Computed values

crystal	symmetry	case	method	remark	result
Fe2NiZnN	P4/mmm	neutral Ni vacancy, 30-atom cell, from the pure elements	r2SCAN meta-GGA	-	E_form 0.8 eV
BeZn3S2Se2(11-20) surface	R3m, no. 160	5.7 Å thick	SG4	doubtful: it includes the strain energy of another functional's geometry	surface energy 0.5 J m-2
Pt2AgSe4	I41/amd	Pd substituting for Pt, 1 in 8	HISS	doubtful: this method may have relaxed the cell to another structure than the given one	mean density of states in a window of roughly ±0.4 eV centred on EF 0.292 states/eV per atom
ThOPo	P4/nmm, no. 129	2D form, 2-layer	rVV10	-	cleavage energy Ecl 0.5 J m-2
AlSiO3	P-31m, no. 162	-	SevenNet-l3i5 (machine-learned potential)	-	atomic volume 11 A^3/atom
NbMo15	Pm-3m, no. 221	neutral antisite niobium on the molybdenum sublattice (Nb_Mo) (site 4 of 4), 32-atom supercell, Nb-rich conditions	HSE06 hybrid DFT	doubtful: it includes the strain energy of another functional's geometry	E_form -0.5 eV
Sn3C5	P-43m, no. 215	-	r2SCAN meta-GGA	-	ΔEf 1.2 eV per atom
Mg3Zr4	I4/mmm, no. 139	-	DFT (PBEsol)	-	mean density of states in a window of roughly ±0.4 eV centred on EF 0.796 states/eV per atom